DFT results

MACE-MPA-0 (machine-learned potential) predicts that trigonal YSc2N3 in P-3m1 has a ΔEf of -1.84 eV per atom.
MACE-MPA-0 (machine-learned potential) predicts that hexagonal WAs in P63mc has a ΔEf of 0.40 eV per atom.